Computed values

Formula, System, Theory, Result
transition state of the gas-phase protolysis Al(CH3CH(CH3)O)(CH3)(NH2) + NH3 → Al(CH3CH(CH3)O)(NH2)2 + CH4, on the S = 0 spin surface, ωB97X-D3(BJ), length of the Al-C bond being cleaved 2.17 Å; Al-C Mayer bond order (breaking bond) 0.62; length of the H-N bond being cleaved 1.34 Å; H-N Mayer bond order (breaking bond) 0.39; forming Al–N bond length 1.90 Å; BO_Mayer(Al–N) of the forming bond 0.74
product complex of the gas-phase ligand exchange TiCpCl3 + AlH3 → TiHCl3 + AlH2Cp, spin multiplicity 1, ωB97X-D3(BJ), d(Al–C) for the bond formed by the reaction 2.22 Å; Mayer bond order for the aluminum–carbon bond established in the course of the reaction 2.02
reactant complex of the gas-phase ligand exchange Pt(CH3)2(cod) + Al(CH3)2Cl → Pt(CH3)(cod)Cl + Al(CH3)3, "singlet; cod: 1,5-cyclooctadiene", ωB97X-D3(BJ), d(Al–C) for the bond formed by the reaction 2.88 Å; Mayer bond order for the aluminum–carbon bond established in the course of the reaction 0.10
reactant adduct in the vapor-phase ligand-exchange step Al(C2H5)(CH3)Cl + Zn(C2H5)2 → Al(C2H5)2Cl + Zn(C2H5)(CH3), spin multiplicity 1, ωB97X-D3(BJ), r_Al–C (bond cleaved in the reaction) 1.95 Å; Mayer bond order (MBO) of the Al–C bond cleaved during the reaction 1.15; r_Zn–C (bond cleaved in the reaction) 2.17 Å; Mayer bond order (MBO) of the Zn–C bond cleaved during the reaction 0.48; d(Al–C) for the bond formed by the reaction 2.12 Å; Mayer bond order for the aluminum–carbon bond established in the course of the reaction 0.59
the product complex of the gas-phase ligand exchange Al(C2H5)2(CH3) + Al(CH3)3 → Al(C2H5)(CH3)2 + Al(C2H5)(CH3)2, singlet, ωB97X-D3(BJ), Al-C distance (shorter bond that the reaction breaks) 2.13 Å; Al-C Mayer bond order (shorter bond that the reaction breaks) 0.60; Al-C distance (longer bond that the reaction breaks) 3.66 Å; Al-C Mayer bond order (longer bond that the reaction breaks) 0.00; aluminum–carbon distance of the shorter bond formed during the reaction 1.96 Å; MBO of the shorter Al–C bond formed by the reaction 1.08
the transition state of the gas-phase protolysis Al(CH3)(NH2)2 + NH3 → Al(NH2)3 + CH4, singlet path, ωB97X-D3(BJ), length of the Al-C bond being cleaved 2.18 Å; Al-C Mayer bond order (breaking bond) 0.60; length of the H-N bond being cleaved 1.32 Å; H-N Mayer bond order (breaking bond) 0.41; forming Al–N bond length 1.92 Å; BO_Mayer(Al–N) of the forming bond 0.70
post-reaction complex of the ligand exchange Al(CH3)2Cl + SnCl4 → Al(CH3)Cl2 + Sn(CH3)Cl3 in the gas phase, spin multiplicity 1, ωB97X-D3(BJ), r_Al–C (bond cleaved in the reaction) 4.02 Å; Mayer bond order (MBO) of the Al–C bond cleaved during the reaction 0.00; r_Sn–Cl (bond cleaved in the reaction) 3.02 Å; Mayer bond order (MBO) of the Sn–Cl bond cleaved during the reaction 0.23; d(Al–Cl) for the bond formed by the reaction 2.16 Å; Mayer bond order for the aluminum–chlorine bond established in the course of the reaction 0.93
reactant complex of the gas-phase ligand exchange PtH2(MeCp)(CH3) + AlH3 → PtH3(MeCp) + AlH2(CH3), spin multiplicity 1, ωB97X-D3(BJ), d(Al–C) for the bond formed by the reaction 3.08 Å; Mayer bond order for the aluminum–carbon bond established in the course of the reaction 0.04